{"formula": "α-gallium(III) oxide", "sg": "R-3c, No. 167", "case": "Ni in an interstitial position (Niᵢ)", "xc": "HSE", "remark": "this charge state isn't settled", "shortest Ni–O bond length, q = +4 [Å]": 1.85, "shortest Ni–O bond length, q = +3 [Å]": 1.86, "shortest Ni–O bond length, q = +2 [Å]": 2.01, "shortest Ni–O bond length, q = +1 [Å]": 2.03}
{"formula": "monoclinic hafnia", "case": "Ni in an interstitial position (Niᵢ)", "xc": "r²SCAN", "shortest Ni–O bond length, q = +3 [Å]": 1.85}
{"formula": "ZrO2", "sg": "Pca21", "case": "Ni on Zr's site", "xc": "HSE", "shortest Ni–O bond length, q = -3 [Å]": 1.91, "displacement of Ni from the lattice site in charge state -3 [Å]": 1.03, "shortest Ni–O bond length, q = -4 [Å]": 1.85, "displacement of Ni from the lattice site in charge state -4 [Å]": 1.30}
{"formula": "cubic SrTiO3", "sg": "Pm-3m", "case": "Ni on Ti's site", "xc": "r²SCAN", "shortest Ni–O bond length, q = -2 [Å]": 2.03, "displacement of Ni from the lattice site in charge state -2 [Å]": 0.00}
{"formula": "tetragonal perovskite PTO", "case": "Ni substitutional on Pb (Ni_Pb)", "xc": "HSE", "shortest Ni–O bond length, q = +1 [Å]": 1.78, "displacement of Ni from the lattice site in charge state +1 [Å]": 1.33, "shortest Ni–O bond length, q = 0 [Å]": 1.86, "displacement of Ni from the lattice site in charge state 0 [Å]": 1.42, "shortest Ni–O bond length, q = -1 [Å]": 2.00, "displacement of Ni from the lattice site in charge state -1 [Å]": 1.51}